DFT results

[r²SCAN] YRhSi2 (space group Cmcm): bulk modulus B = 133 GPa
[r2SCAN+rVV10] Ni2InSbO6 (space group R3): formation enthalpy = -1.55 eV/atom
[HSE06] K2Mo2O7 (dipotassium dimolybdate) (space group P-1): calculated band gap = 4.78 eV
[G0W0 from r2SCAN, with the vacuum from r2SCAN] (110)-oriented Mg2Te3O8 surface (space group C2/c) (remark: about 0.3 eV less on a face of like energy): electron affinity from one-shot GW = 2.11 eV, IP (G0W0, most stable surface) = 7.72 eV
[r2SCAN+rVV10] Ag2BeSnS4 (space group I-42m): calculated minimum direct band gap = 0.77 eV
[r2SCAN+rVV10] (112)-oriented Ga4GeSb2Se surface (space group I-4) (remark: may be polar): surface energy = 0.77 J m-2
[r2SCAN+rVV10] Th4Ru7Sb6 (space group Im-3m): volume per atom = 20.4 A^3/atom
[r2SCAN+rVV10] InGe (space group F-43m): calculated density = 5.43 g/cm^3, cohesion energy = 3.07 eV/atom, Fermi-level density of states = 0.641 per eV per atom